Task: estimate the r²SCAN result for TmCuAsO [P4/nmm].
Answer: shear modulus G 37 GPa and E 98 GPa

Task: estimate the r²SCAN result for Fe7Ga5Al19 [R-3].
Answer: shear modulus G 67 GPa and E 172 GPa

Task: estimate the r²SCAN result for BaSrLa2O4 [P4/mmm].
Answer: shear modulus G 55 GPa and E 142 GPa

Q: What does r²SCAN give for BaLa2O4 [Fd-3m]?
A: The shear modulus G is 28 GPa and the E is 76 GPa.

Q: What does r²SCAN give for Fe3Ni [P4/mmm]?
A: The shear modulus G is 82 GPa and the E is 214 GPa.

Task: estimate the r²SCAN result for Mg2ScO3 [P-3m1].
Answer: shear modulus G 126 GPa and E 304 GPa

Task: estimate the r2SCAN+rVV10 result for 6R-TaS2.
Answer: shear modulus G 36 GPa and E 89 GPa

Q: What does r2SCAN+U give for Ni5O8 [C2/m]?
A: The shear modulus G is 78 GPa and the E is 203 GPa.